monoclinic C13H16O5 (space group C2) / r2SCAN+rVV10 shifted to the HSE06 gap / refractive index at 589 nm (at 35° from c): 1.62 / refractive index at 589 nm (along b): 1.69 / refractive index at 589 nm (at 24° from a): 1.72
monoclinic Ca2RhTaO6 (space group P21/c) / r2SCAN shifted to the HSE06 gap / refractive index at 589 nm (at 18° from c): 2.30 / refractive index at 589 nm (at 52° from a): 2.32 / refractive index at 589 nm (along b): 2.34
orthorhombic Ba3Al2As4 (space group Pnma) / r2SCAN+rVV10 shifted to the HSE06 gap / refractive index at 589 nm (along a): 3.41 / refractive index at 589 nm (along b): 3.49 / refractive index at 589 nm (along c): 3.40
tetragonal AuInI4 (space group I-4) / r2SCAN shifted to the HSE06 gap with spin–orbit coupling / refractive index at 589 nm (across c): 2.55 / refractive index at 589 nm (along c): 2.58
monoclinic Na3Np2TaN6 (space group C2/m) / r2SCAN shifted to the HSE06 gap / refractive index at 589 nm (at 13° from c): 2.34 / refractive index at 589 nm (at 38° from a): 2.62 / refractive index at 589 nm (at 19° from b): 2.87
rhombohedral ThMgIr2H6 (space group R-3m) / r2SCAN shifted to the HSE06 gap / refractive index at 589 nm (across c): 5.04 / refractive index at 589 nm (along c): 4.36
spiroffite-type Co2Te3O8 / r2SCAN+U shifted to the HSE06 gap / refractive index at 589 nm (at 34° from a): 2.05 / refractive index at 589 nm (along b): 2.07 / refractive index at 589 nm (at 26° from c): 2.19
CaPaBr6 (space group C2/m) / r2SCAN+rVV10 shifted to the HSE06 gap / refractive index at 589 nm (along b): 1.80 / refractive index at 589 nm (at 12° from c): 1.83 / refractive index at 589 nm (at 30° from a): 1.84